RbO(011) (Immm) on a GeTe(110) (Fm-3m) substrate, lattice match 2 by r2SCAN+rVV10 with HSE06 band edges -> barrier height for holes going from RbO to GeTe -0.458 eV, barrier height for electrons going from GeTe to RbO 2.76 eV
SrZrO3(110) (Pm-3m) on a MgO(100) (Fm-3m) substrate, lattice match 2 by r2SCAN+rVV10 with HSE06 band edges -> barrier height for holes going from SrZrO3 to MgO -0.671 eV, barrier height for electrons going from MgO to SrZrO3 -2.51 eV
AlP(110) (F-43m) on a ZnS(110) (F-43m) substrate by r2SCAN+rVV10 with HSE06 band edges -> barrier height for holes going from AlP to ZnS 0.725 eV, barrier height for electrons going from ZnS to AlP -0.414 eV
ZnSe(111)B (F-43m) on an Ag2BaSnSe4(010) (I222) substrate, lattice match 2 by r2SCAN+rVV10 with HSE06 band edges -> barrier height for holes going from ZnSe to Ag2BaSnSe4 -0.376 eV, barrier height for electrons going from Ag2BaSnSe4 to ZnSe 1.09 eV